First-principles data

| crystal | symmetry | theory | energy of formation [eV/atom] |
|---|---|---|---|
| BiTa7O19 | P-6c2 | r2SCAN meta-GGA | -2.95 |